Computed values

* orthorhombic NbHf₂VO₈ (C222): PBE+U largest local spin magnetic moment μ_spin 1.839 μ_B
* monoclinic HfZr₇N₈ (C2/m), neutral interstitial hydrogen, 32-atom cell, from the pure elements: MACE-MPA-0 (machine-learned potential) defect formation energy 0.85 eV
* 1T-TiS₂, neutral titanium self-interstitial, under +1.5% of biaxial strain in the (0001) plane, 27-atom cell, Ti-rich: r²SCAN+rVV10 (remark: doubtful: it includes the strain energy of another functional's geometry) defect formation energy -2.79 eV
* rhombohedral InGaS₃ (R32): PBE G_Hill 23.90 GPa, VRH-averaged elastic modulus E 64.94 GPa, single-crystal elastic constant C11 122.5 GPa, single-crystal elastic constant C12 71.51 GPa, single-crystal elastic constant C13 45.63 GPa, single-crystal elastic constant C33 120.4 GPa
* rhombohedral GeSi₉ (R3m), silicon-site arsenic (site 9 of 9), 1 in 36: LDA (remark: doubtful) lattice parameter c 46.82 Å
* Nb (Im-3m), neutral Nb vacancy, 32-atom cell, from the pure elements: GFN1-xTB (tight binding) defect formation energy 0.58 eV; vs experiment: Nb (bcc, Im-3m): vacancy formation energy 2.6 eV (positron annihilation)
* InGa4As4P (I-4): PBE (remark: doubtful: it includes the strain energy of another functional's geometry) E_f -0.32 eV/atom
* In3Al2AsSb4 (Cm), neutral In-on-Al antisite (next to 4 Sb), 30-atom cell: PBE average outward movement of the atoms coordinating the defect site 0.129 Å, maximum displacement of a host atom from its unrelaxed position 0.133 Å
* hexagonal TiRe₂ (P6₃/mmc): PET-OMat-S (machine-learned potential) single-crystal elastic constant C44 32.57 GPa, largest normal-mode wavenumber at the simulation cell's Brillouin-zone center 274.9 cm⁻¹, ν_VRH 0.407, aggregate compressional wave velocity V_P 4.806 km/s, shear sound speed (polycrystalline) 1.903 km/s, elastic-constant Debye temperature T_D 252.7 K
* hexagonal CoCu (P-6m2), (11-20) surface plane, 5.0 Å film: MEAM (force field) surface energy γ 1.68 J m⁻²
* rutile CrO2 (P42/mnm), (100) surface, 6.7 Å film: PBE electronic density of states near the Fermi level (within about 0.2 eV) 0.428 states/eV per atom, near-E_F spin polarization 99.99 %, largest local spin magnetic moment μ_spin 2.358 μ_B
* β-PbO (Pbcm), 2D slab, 3 layers: r²SCAN+D3(BJ) EA 2.28 eV
* Nb₂InC MAX phase, indium-site cadmium, 25% Cd: WC electronic density of states near the Fermi level (within about 0.4 eV) 0.426 states/eV per atom
* hexagonal MoRu (P-6m2), neutral missing ruthenium atom, 36-atom cell: PBE average outward movement of the atoms coordinating the defect site -0.006 Å, maximum displacement of a host atom from its unrelaxed position 0.053 Å
* tetragonal InGaBi₂ (P-4m2), (001) surface plane, 14.4 Å film: PET-OMat-S (machine-learned potential) surface energy γ 0.17 J m⁻²
* fluorite-type SrCl₂, (110) surface plane, 12.2 Å film: PBEsol surface energy γ 0.31 J m⁻²